Computed values

1. Bi6Mo2O15 in P1, No. 1: r²SCAN+rVV10 energy relative to competing phases 66 meV/atom
2. Ca3Y3ScAl6Sn3O24 in R-3c, No. 167: HSE calculated band gap 4.94 eV
3. Hf2Ni2Sn in P42/mnm, No. 136, (101) surface: r²SCAN (remark: on (101), next to Hf and Ni, at a higher saddle than the lowest, with the bond at 1.82 Å) r2SCAN transition-state energy for N2 dissociation -0.37 eV
4. Ba4Sr(O2)5 in I4/m, No. 87: evGW0 calculated band gap 5.27 eV
5. TcSn15Ge31Si16O in P1, No. 1: r²SCAN mass per unit volume 4.95 g/cm3, energy relative to competing phases 142 meV/atom, energy of cohesion 3.91 eV atom⁻¹
6. Sm5Pt2Bi in I4/mcm: r²SCAN elastic shear modulus 23 GPa, E-modulus 61 GPa
7. Sr2VO4 in I4/mmm, No. 139: r²SCAN+U site magnetic moment (max.) 0.77 Bohr magnetons, saturation magnetization 0.00 T, min(E_non-FM) − EFM -9 meV per magnetic atom
8. ZnTa3Se6 in P6322, No. 182, (0001) surface: r²SCAN surface energy per unit area 0.36 J/m2